Relaxed structures from a DFT study of N2H4 adsorbed on Mo(110) precovered with 7.1 CO per nm²

They can include metastable forms and reference structures, such as a clean host or a free molecule. Learned potentials proposed many of the starting structures, and made any amorphous part.

A slab (C8H4Mo64N2O8), relaxed in rev-vdW-DF2 with the first 32 atoms held:
86
Lattice="10.9074 0 0 -3.6358 10.2836 0 0 0 22.5" pbc="T T F"
Mo 0 0 6
Mo 2.727 0 6
Mo 5.454 0 6
Mo 8.181 0 6
Mo -0.909 2.571 6
Mo 1.818 2.571 6
Mo 4.545 2.571 6
Mo 7.272 2.571 6
Mo -1.818 5.142 6
Mo 0.909 5.142 6
Mo 3.636 5.142 6
Mo 6.363 5.142 6
Mo -2.727 7.713 6
Mo 0 7.713 6
Mo 2.727 7.713 6
Mo 5.454 7.713 6
Mo 0.909 1.285 8.226
Mo 3.636 1.285 8.226
Mo 6.363 1.285 8.226
Mo 9.089 1.285 8.226
Mo 0 3.856 8.226
Mo 2.727 3.856 8.226
Mo 5.454 3.856 8.226
Mo 8.181 3.856 8.226
Mo -0.909 6.427 8.226
Mo 1.818 6.427 8.226
Mo 4.545 6.427 8.226
Mo 7.272 6.427 8.226
Mo -1.818 8.998 8.226
Mo 0.909 8.998 8.226
Mo 3.636 8.998 8.226
Mo 6.363 8.998 8.226
Mo 1.817 2.539 10.448
Mo -0.897 2.603 10.433
Mo 3.638 5.127 10.421
Mo 9.072 5.125 10.426
Mo 0.006 7.74 10.428
Mo -0.895 10.262 10.425
Mo 4.512 10.265 10.43
Mo 5.451 0.016 10.455
Mo 4.569 2.582 10.469
Mo 7.261 2.558 10.5
Mo 0.906 5.155 10.514
Mo 6.36 5.151 10.47
Mo -2.715 7.684 10.492
Mo 2.718 7.706 10.476
Mo 5.457 7.724 10.451
Mo 7.27 10.275 10.507
Mo 0.941 1.284 12.607
Mo 3.642 1.254 12.634
Mo 0.017 3.825 12.626
Mo 8.184 3.898 12.609
Mo 1.839 6.438 12.613
Mo 4.582 6.447 12.648
Mo 7.27 6.444 12.612
Mo 3.629 9.024 12.608
Mo 6.342 9.005 12.633
Mo 6.395 1.303 12.73
Mo 9.12 1.308 12.72
Mo 2.743 3.861 12.68
Mo 5.439 3.869 12.695
Mo -1.842 8.983 12.703
Mo 0.909 9.013 12.662
Mo -0.914 6.415 12.852
C 0.089 7.572 14.146
C 8.311 0.063 14.153
C 10.11 2.238 14.226
C 8.95 5.317 14.165
C 2.19 4.704 14.427
C -2.777 9.459 14.431
C 3.075 1.755 14.495
C 5.404 6.489 14.488
N 6.126 1.962 14.914
N 5.758 3.379 14.9
O 0.698 8.263 14.955
O 8.409 4.698 15.072
O -0.423 2.607 15.295
H 6.54 3.926 15.297
O 4.416 10.023 15.288
H 5.378 1.434 15.381
H 6.986 1.823 15.467
H 4.928 3.523 15.495
O 1.984 5.063 15.524
O -3.167 9.657 15.517
O 5.818 6.476 15.586
O 2.941 1.914 15.654

A slab (C8H4Mo64N2O8), relaxed in rev-vdW-DF2 with the first 32 atoms held:
86
Lattice="10.9074 0 0 -3.6358 10.2836 0 0 0 22.5" pbc="T T F"
Mo 0 0 6
Mo 2.727 0 6
Mo 5.454 0 6
Mo 8.181 0 6
Mo -0.909 2.571 6
Mo 1.818 2.571 6
Mo 4.545 2.571 6
Mo 7.272 2.571 6
Mo -1.818 5.142 6
Mo 0.909 5.142 6
Mo 3.636 5.142 6
Mo 6.363 5.142 6
Mo -2.727 7.713 6
Mo 0 7.713 6
Mo 2.727 7.713 6
Mo 5.454 7.713 6
Mo 0.909 1.285 8.226
Mo 3.636 1.285 8.226
Mo 6.363 1.285 8.226
Mo 9.089 1.285 8.226
Mo 0 3.856 8.226
Mo 2.727 3.856 8.226
Mo 5.454 3.856 8.226
Mo 8.181 3.856 8.226
Mo -0.909 6.427 8.226
Mo 1.818 6.427 8.226
Mo 4.545 6.427 8.226
Mo 7.272 6.427 8.226
Mo -1.818 8.998 8.226
Mo 0.909 8.998 8.226
Mo 3.636 8.998 8.226
Mo 6.363 8.998 8.226
Mo -0.899 2.601 10.436
Mo 3.64 5.127 10.426
Mo 9.071 5.122 10.423
Mo 0.017 7.732 10.423
Mo 5.453 7.72 10.424
Mo -0.903 10.253 10.443
Mo 4.522 10.259 10.44
Mo -0.005 0.024 10.483
Mo 5.449 0.013 10.456
Mo 1.821 2.542 10.453
Mo 4.568 2.583 10.472
Mo 7.261 2.559 10.502
Mo 0.908 5.153 10.513
Mo 6.359 5.151 10.468
Mo -2.726 7.71 10.514
Mo 2.718 7.704 10.476
Mo 0.938 1.275 12.606
Mo 3.633 1.254 12.637
Mo 0.014 3.826 12.623
Mo 8.185 3.903 12.607
Mo 1.842 6.433 12.617
Mo 4.565 6.429 12.642
Mo 7.261 6.443 12.615
Mo -1.823 9.011 12.605
Mo 3.627 9.015 12.611
Mo 6.4 1.294 12.725
Mo 9.123 1.316 12.72
Mo 2.737 3.854 12.689
Mo 5.447 3.868 12.7
Mo 0.902 8.998 12.657
Mo 6.362 9.016 12.73
Mo -0.91 6.428 12.824
C 0.079 7.558 14.149
C 8.335 0.029 14.165
C 10.066 2.249 14.247
C 8.913 5.37 14.158
C 2.073 4.649 14.422
C 7.361 8.511 14.417
C 3.031 1.753 14.488
C 4.961 6.306 14.623
N 6.123 1.927 14.906
N 5.797 3.354 14.903
O 0.623 8.265 14.985
O 8.399 4.813 15.116
H 5.348 1.417 15.346
O -0.475 2.596 15.325
H 6.605 3.878 15.283
O 4.427 10.081 15.32
H 6.967 1.741 15.472
H 4.991 3.53 15.52
O 1.821 4.987 15.516
O 7.778 8.319 15.496
O 2.879 1.902 15.646
O 5.165 6.188 15.765

A slab (C8H4Mo64N2O8), relaxed in rev-vdW-DF2 with the first 32 atoms held:
86
Lattice="10.9074 0 0 -3.6358 10.2836 0 0 0 22.5" pbc="T T F"
Mo 0 0 6
Mo 2.727 0 6
Mo 5.454 0 6
Mo 8.181 0 6
Mo -0.909 2.571 6
Mo 1.818 2.571 6
Mo 4.545 2.571 6
Mo 7.272 2.571 6
Mo -1.818 5.142 6
Mo 0.909 5.142 6
Mo 3.636 5.142 6
Mo 6.363 5.142 6
Mo -2.727 7.713 6
Mo 0 7.713 6
Mo 2.727 7.713 6
Mo 5.454 7.713 6
Mo 0.909 1.285 8.226
Mo 3.636 1.285 8.226
Mo 6.363 1.285 8.226
Mo 9.089 1.285 8.226
Mo 0 3.856 8.226
Mo 2.727 3.856 8.226
Mo 5.454 3.856 8.226
Mo 8.181 3.856 8.226
Mo -0.909 6.427 8.226
Mo 1.818 6.427 8.226
Mo 4.545 6.427 8.226
Mo 7.272 6.427 8.226
Mo -1.818 8.998 8.226
Mo 0.909 8.998 8.226
Mo 3.636 8.998 8.226
Mo 6.363 8.998 8.226
Mo -0.898 2.6 10.436
Mo 3.64 5.127 10.426
Mo 9.071 5.122 10.424
Mo 0.017 7.731 10.423
Mo 5.452 7.72 10.425
Mo -0.902 10.254 10.445
Mo 4.522 10.258 10.438
Mo -0.006 0.023 10.484
Mo 5.45 0.013 10.457
Mo 1.82 2.541 10.452
Mo 4.568 2.583 10.47
Mo 7.262 2.56 10.503
Mo 0.907 5.153 10.513
Mo 6.359 5.152 10.469
Mo -2.725 7.711 10.514
Mo 2.719 7.704 10.476
Mo 3.628 1.246 12.636
Mo 0.935 1.277 12.608
Mo 0.014 3.825 12.623
Mo 8.184 3.904 12.606
Mo 1.844 6.429 12.619
Mo 4.565 6.431 12.644
Mo 7.261 6.444 12.614
Mo -1.823 9.008 12.604
Mo 3.627 9.014 12.613
Mo 6.396 1.29 12.718
Mo 9.12 1.317 12.724
Mo 2.742 3.855 12.687
Mo 5.444 3.867 12.7
Mo 0.901 8.995 12.657
Mo 6.362 9.019 12.731
Mo -0.908 6.427 12.823
C 8.332 0.031 14.167
C 10.04 2.274 14.249
C 8.904 5.381 14.159
C 0.087 7.549 14.151
C 2.113 4.64 14.438
C 7.372 8.54 14.418
C 2.918 1.644 14.476
C 5.007 6.295 14.613
N 6.085 1.905 14.898
N 5.802 3.339 14.901
O 0.633 8.252 14.989
O 8.392 4.836 15.123
H 5.273 1.413 15.291
O -0.506 2.643 15.321
H 6.633 3.837 15.265
O 4.419 10.079 15.32
H 6.898 1.68 15.496
H 5.014 3.543 15.532
O 1.871 4.979 15.533
O 7.798 8.36 15.496
O 2.674 1.754 15.622
O 5.228 6.172 15.752

A slab (C8H4Mo64N2O8), relaxed in rev-vdW-DF2 with the first 32 atoms held:
86
Lattice="10.9074 0 0 -3.6358 10.2836 0 0 0 22.5" pbc="T T F"
Mo 0 0 6
Mo 2.727 0 6
Mo 5.454 0 6
Mo 8.181 0 6
Mo -0.909 2.571 6
Mo 1.818 2.571 6
Mo 4.545 2.571 6
Mo 7.272 2.571 6
Mo -1.818 5.142 6
Mo 0.909 5.142 6
Mo 3.636 5.142 6
Mo 6.363 5.142 6
Mo -2.727 7.713 6
Mo 0 7.713 6
Mo 2.727 7.713 6
Mo 5.454 7.713 6
Mo 0.909 1.285 8.226
Mo 3.636 1.285 8.226
Mo 6.363 1.285 8.226
Mo 9.089 1.285 8.226
Mo 0 3.856 8.226
Mo 2.727 3.856 8.226
Mo 5.454 3.856 8.226
Mo 8.181 3.856 8.226
Mo -0.909 6.427 8.226
Mo 1.818 6.427 8.226
Mo 4.545 6.427 8.226
Mo 7.272 6.427 8.226
Mo -1.818 8.998 8.226
Mo 0.909 8.998 8.226
Mo 3.636 8.998 8.226
Mo 6.363 8.998 8.226
Mo -0.893 2.602 10.429
Mo 6.361 5.139 10.446
Mo 9.062 5.133 10.436
Mo 0.005 7.738 10.432
Mo 5.483 7.728 10.434
Mo -0.898 10.265 10.426
Mo 4.508 10.269 10.429
Mo 0.006 0.005 10.502
Mo 5.444 0.018 10.454
Mo 7.259 2.549 10.499
Mo 1.829 2.558 10.457
Mo 4.561 2.582 10.469
Mo 3.644 5.133 10.471
Mo 0.907 5.155 10.513
Mo -2.696 7.694 10.466
Mo 2.716 7.703 10.482
Mo 3.644 1.247 12.633
Mo 0.928 1.265 12.599
Mo 0.023 3.822 12.619
Mo 8.164 3.894 12.622
Mo 1.785 6.441 12.619
Mo 3.625 9.015 12.587
Mo 6.327 8.983 12.616
Mo 6.382 1.308 12.742
Mo 9.111 1.294 12.726
Mo 2.713 3.836 12.673
Mo 5.496 3.836 12.674
Mo 4.51 6.367 12.671
Mo 7.221 6.442 12.685
Mo -1.827 8.991 12.696
Mo 0.901 9.007 12.665
Mo -0.925 6.409 12.856
C 3.464 5.404 14.076
C 8.287 0.07 14.157
C -0.753 2.248 14.177
C 8.93 5.308 14.184
C 0.096 7.541 14.167
C 6.348 6.935 14.447
C -2.695 9.522 14.445
C 3.073 1.558 14.536
N 6.118 1.988 14.929
N 5.722 3.397 14.887
O 2.985 4.615 14.908
O 0.684 8.206 15.005
O 8.463 4.631 15.091
O -0.3 2.677 15.199
H 6.465 3.961 15.329
O 4.374 9.996 15.276
H 5.403 1.454 15.438
H 4.838 3.536 15.407
H 7.001 1.891 15.451
O -3.065 9.747 15.53
O 6.067 7.113 15.571
O 2.903 1.678 15.688
